Calculated properties

Within LAK + Boltzmann transport with a constant relaxation time, CaPd2Al3 [P6/mmm, #191] (r2SCAN structure) (remark: the same calculation in r2SCAN missed its lab check on Hall coefficients for a constant mean free path; a component's sign depends on the scattering that is assumed) is found to have an ordinary low-field Hall coefficient RH for B ∥ a at 295 K (negative for electrons) of -0.250 ×10⁻¹⁰ m³/C, an ordinary weak-field Hall coefficient at 295 K with the field along the c axis (negative for electron-like carriers) of -2.25 ×10⁻¹⁰ m³/C and a direction-averaged ordinary low-field Hall coefficient RH at 295 K (negative for electrons) of -0.916 ×10⁻¹⁰ m³/C.